{"compound": "Ca1 Cd2 Pd1", "space_group": "Pnma", "system": "r2SCAN structure, axes c < a < b", "method": "r2SCAN meta-GGA", "product ρλ of resistivity and mean free path (constant mean free path, along a) [×10⁻¹⁶ Ω m²]": 16.7, "product ρλ of resistivity and mean free path (constant mean free path, along b) [×10⁻¹⁶ Ω m²]": 13.7, "product ρλ of resistivity and mean free path (constant mean free path, along c) [×10⁻¹⁶ Ω m²]": 19.3, "product ρλ of resistivity and mean free path (constant mean free path, from the conductivity's mean over directions) [×10⁻¹⁶ Ω m²]": 16.2}
{"compound": "titanium diarsenide", "space_group": "Pnnm", "system": "r2SCAN structure, axes c < a < b", "method": "HSE06 hybrid DFT", "product ρλ of resistivity and mean free path (constant mean free path, along a) [×10⁻¹⁶ Ω m²]": 131, "product ρλ of resistivity and mean free path (constant mean free path, along b) [×10⁻¹⁶ Ω m²]": 48.7, "product ρλ of resistivity and mean free path (constant mean free path, along c) [×10⁻¹⁶ Ω m²]": 69.4, "product ρλ of resistivity and mean free path (constant mean free path, from the conductivity's mean over directions) [×10⁻¹⁶ Ω m²]": 70.5}
{"compound": "B2 Ni1 Ta1", "space_group": "Pnma", "system": "r2SCAN structure, axes b < a < c", "method": "DFT (PBEsol)", "product ρλ of resistivity and mean free path (constant mean free path, along a) [×10⁻¹⁶ Ω m²]": 15.2, "product ρλ of resistivity and mean free path (constant mean free path, along b) [×10⁻¹⁶ Ω m²]": 20.7, "product ρλ of resistivity and mean free path (constant mean free path, along c) [×10⁻¹⁶ Ω m²]": 52.2, "product ρλ of resistivity and mean free path (constant mean free path, from the conductivity's mean over directions) [×10⁻¹⁶ Ω m²]": 22.5}
{"compound": "Au2 Ca1 Si2", "space_group": "I4/mmm", "system": "r2SCAN structure", "method": "HSE06 hybrid DFT", "product ρλ of resistivity and mean free path (constant mean free path, along a) [×10⁻¹⁶ Ω m²]": 16.3, "product ρλ of resistivity and mean free path (constant mean free path, along c) [×10⁻¹⁶ Ω m²]": 13.1, "product ρλ of resistivity and mean free path (constant mean free path, from the conductivity's mean over directions) [×10⁻¹⁶ Ω m²]": 15.0}
{"compound": "B2 RhBe", "method": "LAK", "remark": "not checked against measurements", "product ρλ of resistivity and mean free path (constant mean free path) [×10⁻¹⁶ Ω m²]": 5.64}
{"compound": "beta′-TaRu", "system": "r2SCAN structure", "method": "r2SCAN meta-GGA", "remark": "the lattice has imaginary phonons at 295 K in one or more functionals", "product ρλ of resistivity and mean free path (constant mean free path, along a) [×10⁻¹⁶ Ω m²]": 6.88, "product ρλ of resistivity and mean free path (constant mean free path, along c) [×10⁻¹⁶ Ω m²]": 4.88, "product ρλ of resistivity and mean free path (constant mean free path, from the conductivity's mean over directions) [×10⁻¹⁶ Ω m²]": 6.05}
{"compound": "Au1 Ca1 Sn1", "space_group": "Imm2", "system": "r2SCAN structure, axes a < b < c", "method": "HSE06 hybrid DFT", "product ρλ of resistivity and mean free path (constant mean free path, along a) [×10⁻¹⁶ Ω m²]": 34.4, "product ρλ of resistivity and mean free path (constant mean free path, along b) [×10⁻¹⁶ Ω m²]": 19.0, "product ρλ of resistivity and mean free path (constant mean free path, along c) [×10⁻¹⁶ Ω m²]": 39.2, "product ρλ of resistivity and mean free path (constant mean free path, from the conductivity's mean over directions) [×10⁻¹⁶ Ω m²]": 28.0}
{"compound": "Al2 Hf6 Pt1", "space_group": "P6̄2m", "system": "r2SCAN structure", "method": "HSE06 hybrid DFT", "product ρλ of resistivity and mean free path (constant mean free path, along a) [×10⁻¹⁶ Ω m²]": 58.6, "product ρλ of resistivity and mean free path (constant mean free path, along c) [×10⁻¹⁶ Ω m²]": 5.94, "product ρλ of resistivity and mean free path (constant mean free path, from the conductivity's mean over directions) [×10⁻¹⁶ Ω m²]": 14.8}
{"compound": "Pb5 Sc6", "space_group": "Ibam", "system": "r2SCAN structure, axes c < a < b", "method": "LAK", "product ρλ of resistivity and mean free path (constant mean free path, along a) [×10⁻¹⁶ Ω m²]": 39.7, "product ρλ of resistivity and mean free path (constant mean free path, along b) [×10⁻¹⁶ Ω m²]": 43.2, "product ρλ of resistivity and mean free path (constant mean free path, along c) [×10⁻¹⁶ Ω m²]": 43.5, "product ρλ of resistivity and mean free path (constant mean free path, from the conductivity's mean over directions) [×10⁻¹⁶ Ω m²]": 42.1}
{"compound": "rock-salt YS", "space_group": "Fm-3m", "method": "RPBE", "remark": "not checked against measurements", "product ρλ of resistivity and mean free path (constant mean free path) [×10⁻¹⁶ Ω m²]": 10.2}
{"compound": "AuSb2", "space_group": "Pa-3", "system": "r2SCAN structure", "method": "LAK", "product ρλ of resistivity and mean free path (constant mean free path) [×10⁻¹⁶ Ω m²]": 16.6}
{"compound": "Ca1 Ga1", "space_group": "Cmcm", "system": "r2SCAN structure, axes a < c < b", "method": "r2SCAN meta-GGA", "remark": "the lattice has imaginary phonons at 295 K in one or more functionals", "product ρλ of resistivity and mean free path (constant mean free path, along a) [×10⁻¹⁶ Ω m²]": 9.49, "product ρλ of resistivity and mean free path (constant mean free path, along b) [×10⁻¹⁶ Ω m²]": 37.1, "product ρλ of resistivity and mean free path (constant mean free path, along c) [×10⁻¹⁶ Ω m²]": 31.9, "product ρλ of resistivity and mean free path (constant mean free path, from the conductivity's mean over directions) [×10⁻¹⁶ Ω m²]": 18.3}
{"compound": "La1 Nb2 O7 Rb2", "space_group": "Cmcm", "system": "r2SCAN structure, axes c < b < a", "method": "r2SCAN meta-GGA", "product ρλ of resistivity and mean free path (constant mean free path, along a) [×10⁻¹⁶ Ω m²]": 248000, "product ρλ of resistivity and mean free path (constant mean free path, along b) [×10⁻¹⁶ Ω m²]": 33.7, "product ρλ of resistivity and mean free path (constant mean free path, along c) [×10⁻¹⁶ Ω m²]": 32.1, "product ρλ of resistivity and mean free path (constant mean free path, from the conductivity's mean over directions) [×10⁻¹⁶ Ω m²]": 49.3}
{"compound": "Mg3 Ru2", "space_group": "P4₁32", "system": "r2SCAN structure", "method": "LAK", "product ρλ of resistivity and mean free path (constant mean free path) [×10⁻¹⁶ Ω m²]": 32.0}
{"compound": "titanium monoboride", "space_group": "Pnma", "system": "r2SCAN structure, axes b < c < a", "method": "DFT (PBEsol)", "product ρλ of resistivity and mean free path (constant mean free path, along a) [×10⁻¹⁶ Ω m²]": 17.8, "product ρλ of resistivity and mean free path (constant mean free path, along b) [×10⁻¹⁶ Ω m²]": 6.00, "product ρλ of resistivity and mean free path (constant mean free path, along c) [×10⁻¹⁶ Ω m²]": 15.6, "product ρλ of resistivity and mean free path (constant mean free path, from the conductivity's mean over directions) [×10⁻¹⁶ Ω m²]": 10.4}
{"compound": "Ge2 Sr1 Zn2", "space_group": "I4/mmm", "system": "r2SCAN structure", "method": "LAK", "product ρλ of resistivity and mean free path (constant mean free path, along a) [×10⁻¹⁶ Ω m²]": 29.0, "product ρλ of resistivity and mean free path (constant mean free path, along c) [×10⁻¹⁶ Ω m²]": 42.6, "product ρλ of resistivity and mean free path (constant mean free path, from the conductivity's mean over directions) [×10⁻¹⁶ Ω m²]": 32.4}